compound & symmetry & functional & result \\
\hline
CoCa2F7 & Pnma, orthorhombic & r2SCAN+U & energy above hull 16 meV/atom; density 3.37 g/cm³ \\
Ba2AgAu3As4 & P-4m2 & DFT-HSE06 & computed band gap 0.00 eV \\
TiEuLiO4 & Pbcm, orthorhombic & DFT-r2SCAN & quadrupole coupling size (Ti) 11.1 MHz; highest NQR line (Ti) 2.28 MHz \\
Fe2CaBa3O9 & P63/mmc, hexagonal & r2SCAN+U & nearest neighbours (Fe–O) 1.79 Å; nearest neighbours (Ca–O) 2.25 Å; nearest neighbours (Ba–O) 2.90 Å \\
VRb2PoSe2 & C2/m, monoclinic & r2SCAN+rVV10 & energy of formation -1.04 eV per atom \\
KCr3O8 & C2/m & r2SCAN+U shifted to the HSE06 gap & onset of direct absorption at 1 per μm 3.25 eV; computed onset above band gap 0.12 eV; onset of direct absorption at 10 per μm 3.35 eV; direct absorption at 589 nm 0.00 per μm; efficiency of an ideal solar cell 0.5 μm thick by direct absorption 2.4 % \\
C10H8N2O & P-1 & r2SCAN+rVV10 & elastic constant (C11) 19.9 GPa; elastic constant (C12) 6.9 GPa; elastic constant (C13) 5.0 GPa; elastic constant (C22) 22.0 GPa; elastic constant (C23) 5.6 GPa; elastic constant (C33) 29.2 GPa \\
RhNiCoTa & Pmmm, orthorhombic & DFT-r2SCAN & unscreened plasma energy of free electrons 3.51 eV; least unscreened plasma energy over polarisations 3.16 eV; lowest plasmon 16.39 eV; sunlight absorbed by an opaque piece 40 %; daylight through a 10 nm film 9 %; width of hyperbolic range 0.00 eV \\